{"formula": "wurtzite GaN", "sg": "P63mc", "case": "Cd on Ga's site next to Mg on Ga's site, charge 0, spin 1, about Cs symmetry", "xc": "HSE", "net spin on all the Cd atoms [electrons]": 0.08, "net spin on all the Ga atoms [electrons]": -0.06, "net spin on all the Mg atoms [electrons]": 0.00, "net spin on all the N atoms [electrons]": 1.97}